DFT results

Crystal & Symmetry & Case & Theory & Unit cell dimension a [Å] & Length of lattice vector c [Å] & Mean distance between the dopant and its 4 nearest neighbours [Å] & Relative variation of the volume per atom [%] \\
\hline
chalcopyrite AgGaSe$_2$ & I-42d & Hg$_{Ga}$ center, 1/8 substitution & DFT-PBEsol & 5.894 & 11.34 & 2.625 & 1.319 \\